First-principles data

MgCdSSe (Pm), (010) surface, 10.4 Å film / HSE / calculated lowest direct band-gap energy E_dir: 3.092 eV
ZrS (P4/nmm, tetragonal), (100) surface, film thickness 16.1 Å / MS1 / density of states within about 0.2 eV of the Fermi energy: 0.491 states/eV per atom
Y2TiMnGa2B (Cm) / LDA / magnetization M: 0.3 μ_B/atom
InCuMg2S4 (I-42m, tetragonal), (100) surface, film thickness 8.4 Å / r2SCAN+D4 (remark: doubtful: it includes the strain energy of another functional's geometry) / γ_surf: 1.3 J m⁻²
ZnCu6 (R-3, rhombohedral), (10-11) surface, film thickness 8.5 Å / r2SCAN+D3(BJ) / work function: 4.2 eV
CdZn2Te3 (C2221), B substituting for Zn (site 2 of 2), 1 in 8 / GGA-PBEsol (remark: doubtful: it relaxed to a cell whose proportions differ from the given one's by over 8%) / total magnetic moment per cell: 0.112 μ_B / largest local magnetic moment (spin contribution): 0.024 μ_B
Ga3In2AsSb4 (R3m, rhombohedral), (11-20) surface, film thickness 6.6 Å / HSE / ionization potential: 5.0 eV
Sc5SeS5 (C2/m) / v2-sregTM / density of states within about 0.4 eV of the Fermi energy: 0.387 states/eV per atom